Computed values

1. AlSc [Pm-3m, cubic], He interstitial defect, energetically preferred site, He with 2 neighboring Sc: r2SCAN meta-GGA partial charge on helium from Bader analysis -0.18 e, He Bader volume 4.6 Å³